| compound | symmetry | theory | result |
|---|---|---|---|
| Fe2CoNi5 | Pbam, orthorhombic | r²SCAN | mean Bader charge (Fe) 0.48 e; mean Bader charge (Co) 0.01 e; mean Bader charge (Ni) -0.19 e |
| Mn4Ir7Ge6 | Im-3m | r²SCAN | mean Bader charge (Mn) 1.06 e; mean Bader charge (Ir) -0.84 e; mean Bader charge (Ge) 0.27 e |
| Rb2Te3 | Immm, orthorhombic | r²SCAN+rVV10 | mean Bader charge (Rb) 0.78 e; mean Bader charge (Te) -0.52 e |
| C12H9CoO4 | C2/c, monoclinic | r²SCAN+rVV10 | mean Bader charge (Co) 0.81 e; mean Bader charge (H) 0.21 e; mean Bader charge (C) 0.19 e; mean Bader charge (O) -1.25 e |
| Sr2MgAu3Sn4 | P-4m2, tetragonal | r²SCAN | mean Bader charge (Sr) 1.44 e; mean Bader charge (Mg) 1.52 e; mean Bader charge (Au) -1.16 e; mean Bader charge (Sn) -0.23 e |
| ScNi4Cd | F-43m | r²SCAN | mean Bader charge (Sc) 1.58 e; mean Bader charge (Ni) -0.42 e; mean Bader charge (Cd) 0.09 e |
| Sr2Nb2O7 | C2/m | r²SCAN | mean Bader charge (Sr) 1.66 e; mean Bader charge (Nb) 2.75 e; mean Bader charge (O) -1.26 e |
| SrCrN2 | P2_1/c, monoclinic | r²SCAN | mean Bader charge (Sr) 1.51 e; mean Bader charge (Cr) 1.54 e; mean Bader charge (N) -1.53 e |
| Ba2InTiSe5 | Cmc2_1, orthorhombic | r²SCAN+rVV10 | mean Bader charge (Ba) 1.45 e; mean Bader charge (In) 1.11 e; mean Bader charge (Ti) 1.60 e; mean Bader charge (Se) -1.12 e |
| Mg2Ni5GeB2 | P4/mbm, tetragonal | r²SCAN | mean Bader charge (Mg) 1.63 e; mean Bader charge (Ni) -0.42 e; mean Bader charge (Ge) -0.18 e; mean Bader charge (B) -0.48 e |
| MgNiCu14 | Amm2, orthorhombic | r²SCAN | mean Bader charge (Mg) 1.58 e; mean Bader charge (Ni) -0.38 e; mean Bader charge (Cu) -0.09 e |
| Sc2Zn4Al3 | Cmce, orthorhombic | r²SCAN | mean Bader charge (Sc) 1.47 e; mean Bader charge (Zn) -1.20 e; mean Bader charge (Al) 0.63 e |
| Sc14MgZr | Amm2, orthorhombic | r²SCAN | mean Bader charge (Sc) 0.33 e; mean Bader charge (Mg) -1.01 e; mean Bader charge (Zr) -3.15 e |
| Ce2US6 | Immm, orthorhombic | r²SCAN | mean Bader charge (Ce) 1.99 e; mean Bader charge (U) 2.18 e; mean Bader charge (S) -1.03 e |
| C4H12F10N2Th2 | P2_1/c, monoclinic | r²SCAN+rVV10 | mean Bader charge (N) -1.13 e; mean Bader charge (H) 0.25 e; mean Bader charge (Th) 3.06 e; mean Bader charge (C) 0.27 e; mean Bader charge (F) -0.79 e |
| CsAgZrSe2S | P21/m | r²SCAN+rVV10 | mean Bader charge (Cs) 0.80 e; mean Bader charge (Ag) 0.25 e; mean Bader charge (Zr) 2.07 e; mean Bader charge (Se) -1.08 e; mean Bader charge (S) -0.97 e |